An argon interstitial defect in α-gallium oxide was studied in r²SCAN with HSE06 band edges (remark: the carriers may be the host's own; a lower state may be missing; such peaks were too low in GaN), where its luminescence peak if a centre of charge +1 captures an electron radiatively equals 0.86 eV.
Within r²SCAN with HSE06 band edges + a polaron self-interaction correction, a potassium atom occupying a zirconium lattice site in HZO (P-1) (an ordered alloy) (remark: a charge may not be stable; such peaks were too low in GaN) is found to have a luminescence peak if a centre of charge -2 captures an electron radiatively of 2.22 eV.